Calculated properties

triclinic Ca5O12V3 (P-1, no. 2) by r²SCAN -> magnetic moment 0.05 μB per atom
rhombohedral FeMnSSe (R3m, no. 160), on the lattice of MgMnSSe by PBE -> magnetic moment 2.00 μB per atom
rhombohedral IrO3Ti (R3, no. 146) by PBE -> magnetic moment 0.00 μB per atom
tetragonal CoLa2O4 (I4/mmm, no. 139), spins ferromagnetic by PBEsol -> magnetic moment 0.23 μB per atom
cryolite-type sodium hexafluoronickelate(III) by r²SCAN -> magnetic moment 0.30 μB per atom
cubic Fe2TaW (Fm-3m, no. 225) by PBE -> magnetic moment 0.70 μB per atom
hexagonal BiCuTi (P63/mmc, no. 194) by vdW-DF -> magnetic moment 0.35 μB per atom
hexagonal Co3LuP2 (P6/mmm, no. 191) by LDA -> magnetic moment 0.00 μB per atom
hexagonal CCo4Gd (P6/mmm, no. 191) by PBE+U -> magnetic moment 0.69 μB per atom
rhombohedral Co3FeS8 (R-3, no. 148) by PBE -> magnetic moment 0.25 μB per atom
orthorhombic AgCo3 (Pmmm, no. 47) by r²SCAN -> magnetic moment 1.41 μB per atom
monoclinic CoMnSb4 (P2/m, no. 10) by r²SCAN -> magnetic moment 0.37 μB per atom
vanadium ditelluride, freestanding sheet, on the lattice of WTe2 by revPBE -> magnetic moment 0.32 μB per atom
tetragonal CuO6Pb2Te (I4/m, no. 87), -1% biaxial strain in the (001) plane by r²SCAN -> magnetic moment 0.10 μB per atom
cubic Cd2MnRh (Fm-3m, no. 225), at 6 GPa by LDA (VWN) -> magnetic moment 0.88 μB per atom
monoclinic CoIr2Ru (C2/m, no. 12), +0.8% biaxial strain in the (001) plane by PBE -> magnetic moment 0.36 μB per atom
cubic cobalt aluminum oxide (Fd-3m, no. 227), +1.2% biaxial strain in the (001) plane by PBEsol -> magnetic moment 0.00 μB per atom
tetragonal CrGe2LaMn (I-4m2, no. 119) by LDA (remark: not the ground state) -> magnetic moment 0.56 μB per atom
hexagonal Mn3Sn (P63/mmc, no. 194) by PBEsol -> magnetic moment 1.24 μB per atom
Fe3Co2Ni (P4/mmm), +0.5% biaxial strain in the (100) plane by PBE -> magnetic moment 2.08 μB per atom
orthorhombic HfMoO8Ti2 (Imm2, no. 44) by r2SCAN+rVV10 -> magnetic moment 0.17 μB per atom
hexagonal Al6Co6Ti (P6/mmm, no. 191) by PBEsol -> magnetic moment 0.15 μB per atom
BaCaRu2O6 (I-42m), on the lattice of SrCaRu2O6 by HSE06 -> magnetic moment 0.40 μB per atom
TiTaO4 (Cmc21), at 5 GPa by PBEsol -> magnetic moment 0.17 μB per atom